Formula	Space group	Case	Functional	Remark	Result
monoclinic BaPtAuBiSb	P2$_{1}$/m, monoclinic	-	SevenNet-l3i5 (machine-learned potential)	without LO-TO splitting	top zone-centre optical mode 151 1/cm
orthorhombic Cs$_{2}$TlAs (cesium thallium arsenide)	Amm2, orthorhombic	(0 1 0) surface plane, 8.4 Å slab	hybrid DFT (HSE06)	-	calculated band gap 0.36 eV
cubic francium astatide	Pm$\bar{3}$m, cubic	neutral At vacancy defect, 32-atom supercell	DFT (r2SCAN)	-	average displacement of first-nearest-neighbor atoms away from the defect site 0.025 angstrom; maximum host-atom displacement 0.036 angstrom
HgGeSb2	I-42d	-	GAM	-	formation energy per atom 0.12 eV atom⁻¹
orthorhombic Zr$_{2}$Ti$_{4}$VN$_{7}$ (zirconium titanium vanadium nitride)	Imm2, orthorhombic	-	rMS-RPBEl	doubtful: it includes the strain energy of another functional's geometry	formation energy per atom -1.45 eV atom⁻¹
tetragonal HfTiN$_{2}$ (hafnium titanium nitride)	I4$_{1}$/amd, tetragonal	neutral N vacancy defect, relative to the pure elements, supercell of 32 atoms	OFR2	doubtful: it includes the strain energy of another functional's geometry	E$_{form}$ 3.53 eV
tetragonal Pd$_{5}$AgSi (palladium silver silicide)	P4/mmm, tetragonal	substitutional Pb on the Ag site, 1/4 substitution	DFT (LDA)	doubtful: it includes the strain energy of another functional's geometry	substitution energy E$_{sub}$ -1.17 eV
tetragonal BaNiAuP (barium nickel gold phosphide)	P4/nmm, tetragonal	(1 0 0) surface plane, 5.8 Å slab	DFT-PBEsol	-	vacuum work function 2.77 eV
tetragonal Rh$_{3}$Ni$_{3}$Cu$_{2}$Al$_{8}$ intermetallic	P4/mmm, tetragonal	neutral Rh-on-Al antisite defect (14-fold site), 32-atom supercell	DFT-PBEsol	-	DOS near E$_{F}$ (about ±0.4 eV) 0.434 states/eV per atom
orthorhombic TaVSi (tantalum vanadium silicide)	Pnma, orthorhombic	(0 0 1) surface plane, 3.9 Å slab	HSE12s	-	DOS near E$_{F}$ (about ±0.2 eV) 0.506 states/eV per atom
rhombohedral Mn$_{3}$Fe$_{4}$ intermetallic	R3m, rhombohedral	-	DFT-PBEsol	not the ground state; doubtful: the cells may be in different spin or electronic states, so their differences needn't come from the stated change	DOS near E$_{F}$ (about ±0.4 eV) 1.506 states/eV per atom
MgBe2Te3	Cc	(010) surface, 6.3 Å film	mBEEF	-	calculated band gap 2.25 eV
rhombohedral Rb$_{4}$SeTe	R$\bar{3}$m, rhombohedral	neutral Se-on-Te antisite defect, 24-atom supercell	DFT (LDA)	-	calculated largest spacing between adjacent energy levels near the Fermi level 1.494 eV; calculated E$_{LUMO}$ − E$_{HOMO}$ 1.494 eV
orthorhombic Ba$_{2}$Cu$_{3}$O$_{5}$ (barium copper oxide)	Cmmm, orthorhombic	-	SevenNet-0 (machine-learned potential)	-	formation energy per atom -1.45 eV atom⁻¹
trigonal Zr$_{2}$Ni$_{4}$GaSb (zirconium nickel gallium antimonide)	P$\bar{3}$m1, trigonal	neutral Ga vacancy defect, relative to the pure elements, supercell of 32 atoms	DFT (LDA)	doubtful: it includes the strain energy of another functional's geometry	E$_{form}$ 3.72 eV
tetragonal TaMnRh$_{6}$ intermetallic	P4/mmm, tetragonal	-	DFT (LDA)	-	calculated band gap 0.00 eV
TiVS4	I41md	-	PBEsol+DMFT	-	largest paramagnetic-state d-shell local moment at long times 0.568 μB; maximum instantaneous local moment of a d shell 1.873 μB; quasiparticle mass enhancement 1.397
monoclinic Pd$_{6}$Au$_{2}$Ag intermetallic	C2/m, monoclinic	-	r²SCAN+SOC	-	DOS near E$_{F}$ (about ±0.4 eV) 1.145 states/eV per atom
MgHf4In5	P4/mmm	-	PET-OMAD-S (machine-learned potential)	doubtful: the cell is unstable against strain in DFT	bulk elastic modulus 82 GPa
CsCaMnCl6	C2	-	r²SCAN+rVV10	-	max. atomic spin moment m$_{s}$ 3.760 μB
tetragonal Zr$_{2}$Rh$_{2}$Au intermetallic	P4/mbm, tetragonal	-	DFT-PBEsol	-	DOS near E$_{F}$ (about ±0.4 eV) 0.689 states/eV per atom
trigonal GaAl$_{3}$P$_{3}$As (11$\bar{2}$0)	P3m1, trigonal	9.7 Å slab	hybrid DFT (HSE06)	-	calculated smallest direct gap 2.535 eV
tetragonal BaSrW$_{2}$O$_{8}$ (barium strontium tungsten oxide)	I$\bar{4}$, tetragonal	-	DFT (r2SCAN)	-	calculated band gap 4.93 eV
monoclinic SnPb$_{3}$GeSi	Cm, monoclinic	-	DFT (r2SCAN)	-	V/N 33.2 Å³/atom
rhombohedral CsRbO (cesium rubidium oxide)	R3m, rhombohedral	(11$\bar{2}$0) surface plane, 10.3 Å slab	DFT-PBEsol	-	E$_{surf}$ 0.25 J/m^2
tetragonal Hf$_{2}$RuGe$_{2}$ (hafnium ruthenium germanide)	P4/mbm, tetragonal	neutral Hf-on-Ru antisite defect, relative to the pure elements, supercell of 30 atoms	DFT-PBEsol	-	E$_{form}$ 1.78 eV
B2 cobalt monosilicide	-	substitutional Nb on the Co site, 1/16 substitution	DFT (r2SCAN)	-	unit-cell parameter a 2.791 angstrom; mean distance between the dopant and its 8 nearest neighbours 2.494 angstrom; relative change in volume per atom 3.140 %
TiGeTe4	Cmc21	P substituting for Te (site 4 of 4), 1 in 24	r²SCAN+D3(BJ)	-	substitution energy E$_{sub}$ 0.65 eV
monoclinic cadmium metagermanate (0 0 1)	C2/c, monoclinic	5.3 Å slab	N12-SX	-	IP 7.05 eV
orthorhombic copper indium telluride	Pmn2$_{1}$, orthorhombic	neutral Cu self-interstitial, relative to the pure elements, supercell of 32 atoms	r²SCAN+D4+SOC	doubtful: it includes the strain energy of another functional's geometry	E$_{form}$ 1.13 eV
RbK2I3	P-3m1	(11-20)-oriented surface, 12.6 Å thick	HSE03	-	calculated band gap 4.14 eV
monoclinic La$_{2}$HfZrPt$_{2}$ intermetallic	C2/c, monoclinic	neutral Pt-on-Hf antisite defect, relative to the pure elements, supercell of 24 atoms	DFT (r2SCAN)	-	E$_{form}$ 0.19 eV